Simulation summary

With DFT (r2SCAN), we obtain for the Bi4SeY5(100) surface (space group I4/m, no. 87) (4.8 Å film) an average distance from each atom to its closest neighbor of 2.981 angstrom, a slab thickness d between the centres of the outermost atoms of 4.613 angstrom and a shortest interatomic distance of 2.908 angstrom. With DFT (r2SCAN), we obtain for the AlCa6Mg5(100) surface (space group Immm, no. 71) (8.2 Å film) an average distance from each atom to its closest neighbor of 3.282 angstrom, a slab thickness d between the centres of the outermost atoms of 5.677 angstrom and a shortest interatomic distance of 3.169 angstrom. Calculations on a (100) slab of C2Nb2Zr (about 10 Å thick (on the ordered crystal's own axes), with Si for the outermost C) with DFT-PBEsol yield an average distance from each atom to its closest neighbor of 2.240 angstrom, a thickness between the outermost atoms of 9.671 angstrom and a dNN between a substituted site and the rest of the film of 2.569 angstrom. Calculations on the AlNNbTi(11-20) surface (space group P-6m2, no. 187) (4.5 Å film) with DFT (r2SCAN) yield an average distance from each atom to its closest neighbor of 2.196 angstrom, a slab thickness d between the centres of the outermost atoms of 2.946 angstrom and a shortest interatomic distance of 1.929 angstrom. With hybrid DFT (HSE06), we obtain for the CdPb5S6(10-10) surface (space group P-3m1, no. 164) (10.7 Å film) an average distance from each atom to its closest neighbor of 2.721 angstrom, a slab thickness d between the centres of the outermost atoms of 9.744 angstrom and a shortest interatomic distance of 2.568 angstrom. Calculations on the C4CaO4(110) surface (space group I41/amd, no. 141) (7.3 Å film) with hybrid DFT (HSE06) yield an average distance from each atom to its closest neighbor of 1.355 angstrom, a slab thickness d between the centres of the outermost atoms of 6.677 angstrom and a shortest interatomic distance of 1.201 angstrom. With hybrid DFT (HSE06), we obtain for the ordered Sn0.4Ge0.6Se0.2Te0.8(11-20) surface (space group R3m, no. 160) (8.7 Å film) an average distance from each atom to its closest neighbor of 2.774 angstrom, a slab thickness d between the centres of the outermost atoms of 6.478 angstrom and a shortest interatomic distance of 2.685 angstrom. With DFT (r2SCAN), we obtain for the C2Sc2V(010) surface (space group C2/c, no. 15) (4.8 Å film) an average distance from each atom to its closest neighbor of 2.055 angstrom, a slab thickness d between the centres of the outermost atoms of 4.468 angstrom and a shortest interatomic distance of 1.944 angstrom. Calculations on the Al(110) surface (space group I4/mmm, no. 139) (22.0 Å film) with DFT-PBEsol (remark: doubtful: the k-mesh, or the interpolation on it, may be too coarse) yield an average distance from each atom to its closest neighbor of 2.820 angstrom and a shortest interatomic distance of 2.802 angstrom. With DFT (r2SCAN), we obtain for the ordered GaP0.5As0.5(11-20) surface (space group R-3m, no. 166) (9.8 Å film) an average distance from each atom to its closest neighbor of 2.351 angstrom, a slab thickness d between the centres of the outermost atoms of 8.479 angstrom and a shortest interatomic distance of 2.281 angstrom. With DFT (r2SCAN), we obtain for the B2Fe2La3N3(100) surface (space group I4/mmm, no. 139) (7.3 Å film) an average distance from each atom to its closest neighbor of 1.965 angstrom, a slab thickness d between the centres of the outermost atoms of 5.815 angstrom and a shortest interatomic distance of 1.358 angstrom. Calculations on the GeIn4S3(100) surface (space group I4/mmm, no. 139) (8.4 Å film) with DFT (r2SCAN) yield an average distance from each atom to its closest neighbor of 2.754 angstrom, a slab thickness d between the centres of the outermost atoms of 6.003 angstrom and a shortest interatomic distance of 2.676 angstrom. With DFT (r2SCAN), we obtain for the Cu2GaNi3(100) surface (space group Cmmm, no. 65) (11.0 Å film) an average distance from each atom to its closest neighbor of 2.438 angstrom, a slab thickness d between the centres of the outermost atoms of 9.254 angstrom and a shortest interatomic distance of 2.389 angstrom. With r2SCAN+D3(BJ), we obtain for a sheet of NbW4S10 (space group Cm) (2 layers) an average distance from each atom to its closest neighbor of 2.406 angstrom, a thickness between the outermost atoms of 9.223 angstrom and a mean spacing of neighbouring layers of 6.085 angstrom. With DFT-PBEsol, we obtain for a (101) film of IrAuSn4 (about 11 Å thick ({111} on the underlying cubic axes), with Ge for the outermost Sn) an average distance from each atom to its closest neighbor of 2.689 angstrom, a thickness between the outermost atoms of 9.016 angstrom and a dNN between a substituted site and the rest of the film of 2.544 angstrom. With DFT (r2SCAN), we obtain for the In4LaPd(110) surface (space group Cmcm, no. 63) (13.2 Å film) an average distance from each atom to its closest neighbor of 2.848 angstrom, a slab thickness d between the centres of the outermost atoms of 12.50 angstrom and a shortest interatomic distance of 2.644 angstrom. Calculations on a sheet of VSe5 (space group Cmcm) (2 layers) with r2SCAN+D3(BJ) yield an average distance from each atom to its closest neighbor of 2.472 angstrom, a thickness between the outermost atoms of 11.51 angstrom and a mean spacing of neighbouring layers of 6.696 angstrom. Calculations on the CaHgSn(10-10) surface (space group P63mc, no. 186) (8.3 Å film) with DFT (r2SCAN) yield an average distance from each atom to its closest neighbor of 2.968 angstrom, a slab thickness d between the centres of the outermost atoms of 7.203 angstrom and a shortest interatomic distance of 2.815 angstrom. Calculations on a sheet of InGeTe3 (space group R-3) (2 layers) with HSE06+D3 yield an average distance from each atom to its closest neighbor of 2.625 angstrom, a thickness between the outermost atoms of 11.09 angstrom and a mean spacing of neighbouring layers of 7.293 angstrom. Calculations on the As2AuBa2Cu(11-20) surface (space group P-6m2, no. 187) (6.6 Å film) with DFT (r2SCAN) yield an average distance from each atom to its closest neighbor of 2.711 angstrom, a slab thickness d between the centres of the outermost atoms of 4.851 angstrom and a shortest interatomic distance of 2.375 angstrom. With DFT-PBEsol, we obtain for the C3Cr2Hf2(001) surface (space group C2/m, no. 12) (9.7 Å film) an average distance from each atom to its closest neighbor of 1.997 angstrom, a slab thickness d between the centres of the outermost atoms of 7.925 angstrom and a shortest interatomic distance of 1.846 angstrom. Calculations on the Cr2O8ScY(100) surface (space group I-4m2, no. 119) (3.5 Å film) with DFT (r2SCAN) yield an average distance from each atom to its closest neighbor of 1.769 angstrom, a slab thickness d between the centres of the outermost atoms of 2.563 angstrom and a shortest interatomic distance of 1.647 angstrom. Calculations on the Fe8Zn(100) surface (space group I4/mmm, no. 139) (8.4 Å film) with DFT (r2SCAN) yield an average distance from each atom to its closest neighbor of 2.435 angstrom, a slab thickness d between the centres of the outermost atoms of 7.069 angstrom and a shortest interatomic distance of 2.382 angstrom. With r2SCAN+D3(BJ), we obtain for a two-dimensional (2D) nanosheet of 1T-PdSe2 (2 layers) an average distance from each atom to its closest neighbor of 2.507 angstrom, a thickness between the outermost atoms of 7.638 angstrom and a mean spacing of neighbouring layers of 4.996 angstrom. Calculations on the ordered ScPtGa1.5Al0.5(010) surface (space group Cm, no. 8) (6.3 Å film) with DFT (r2SCAN) yield an average distance from each atom to its closest neighbor of 2.587 angstrom, a slab thickness d between the centres of the outermost atoms of 4.583 angstrom and a shortest interatomic distance of 2.496 angstrom. With DFT (r2SCAN), we obtain for the Ba2NbO6Y(110) surface (space group Fm-3m, no. 225) (5.9 Å film) an average distance from each atom to its closest neighbor of 2.112 angstrom, a slab thickness d between the centres of the outermost atoms of 5.135 angstrom and a shortest interatomic distance of 1.828 angstrom. Calculations on the Sc3Si(110) surface (space group Pnma, no. 62) (8.2 Å film) with DFT (r2SCAN) yield an average distance from each atom to its closest neighbor of 2.739 angstrom, a slab thickness d between the centres of the outermost atoms of 7.126 angstrom and a shortest interatomic distance of 2.682 angstrom. With DFT (r2SCAN), we obtain for the La2O5Se2Ta2(101) surface (space group I4/mmm, no. 139) (4.0 Å film) an average distance from each atom to its closest neighbor of 2.189 angstrom, a slab thickness d between the centres of the outermost atoms of 3.127 angstrom and a shortest interatomic distance of 1.889 angstrom. Calculations on the ordered In0.5Al0.5As0.5Sb0.5(100) surface (space group Pmn21, no. 31) (6.5 Å film) with hybrid DFT (HSE06) yield an average distance from each atom to its closest neighbor of 2.540 angstrom, a slab thickness d between the centres of the outermost atoms of 4.830 angstrom and a shortest interatomic distance of 2.405 angstrom. With DFT-PBEsol, we obtain for the Cu2FePt(110) surface (space group P4mm, no. 99) (5.7 Å film) an average distance from each atom to its closest neighbor of 2.480 angstrom, a slab thickness d between the centres of the outermost atoms of 3.874 angstrom and a shortest interatomic distance of 2.426 angstrom. Calculations on the FLaO3Se(010) surface (space group P21/m, no. 11) (14.7 Å film) with hybrid DFT (HSE06) yield an average distance from each atom to its closest neighbor of 1.910 angstrom, a slab thickness d between the centres of the outermost atoms of 13.37 angstrom and a shortest interatomic distance of 1.663 angstrom. With hybrid DFT (HSE06), we obtain for the (100) surface of Cd5S3SeTe (space group Imm2) (8.5 Å film) an average distance from each atom to its closest neighbor of 2.540 angstrom, a slab thickness d between the centres of the outermost atoms of 7.537 angstrom and a shortest interatomic distance of 2.483 angstrom.